{"compound": "Zr2N2Po", "space_group": "P-3m1", "method": "r²SCAN+rVV10", "remark": "another defect is cheaper", "formation energy of the most stable exchange antisite pair [eV]": 9.54}
{"compound": "CoPd7", "space_group": "I4/mmm", "method": "DFT (r2SCAN)", "average volume per atom [Å3/atom]": 15}
{"compound": "PtTaW6", "space_group": "P4/nmm", "method": "DFT (r2SCAN)", "G [GPa]": 134, "Young's modulus [GPa]": 350}
{"compound": "SrCa(O2)2", "space_group": "C2", "method": "DFT (r2SCAN)", "formation energy from the elements [eV per atom]": -2.1}
{"compound": "AgAlMg2Se4", "space_group": "I-42m", "method": "py-sc-fermi, on r²SCAN+rVV10's energies with HSE06's band edges", "remark": "or less", "log₁₀ of the hole density p (cm⁻³) at 700 K": 10.4}
{"compound": "GaGe5NaNi34Zn23", "space_group": "Cmmm", "system": "(001) surface", "method": "DFT (r2SCAN)", "r²SCAN adsorption energy of O [eV]": 0.03, "*CO adsorption energy ΔE from r2SCAN [eV]": -1.75, "difference in adsorption energy (O minus CO) at the r2SCAN level [eV]": 1.78}
{"compound": "AgCdMgSe4Tl", "space_group": "I-4", "system": "without spin polarization", "method": "DFT (r2SCAN)", "computed smallest direct band-gap energy E_g,dir [eV]": 0.44}
{"compound": "VFe2Zn", "space_group": "Fm-3m", "method": "DFT (r2SCAN)", "density ρ [g/cm^3]": 7.47, "energy relative to competing phases [meV atom⁻¹]": 146, "E_coh per atom [eV per atom]": 3.83, "electronic DOS g(E_F) [per eV per atom]": 1.25}
{"compound": "Ba4SrH4(CN2)3", "space_group": "P4/mbm", "method": "DFT (r2SCAN)", "density ρ [g/cm^3]": 4.10, "energy relative to competing phases [meV atom⁻¹]": 19, "E_coh per atom [eV per atom]": 4.77}
{"compound": "As2Na3O14Sb3", "space_group": "P21/c", "method": "hybrid DFT (HSE06)", "computed smallest direct band-gap energy E_g,dir [eV]": 3.84}
{"compound": "Ir5MoPt3", "space_group": "R-3m", "method": "DFT (PBEsol)", "density ρ [g/cm^3]": 20.96, "energy relative to competing phases [meV atom⁻¹]": 29, "electronic DOS g(E_F) [per eV per atom]": 0.99}
{"compound": "BeI4Pd", "space_group": "Ibam", "method": "DFT (r2SCAN)", "density ρ [g/cm^3]": 4.25, "energy relative to competing phases [meV atom⁻¹]": 24, "E_coh per atom [eV per atom]": 2.61}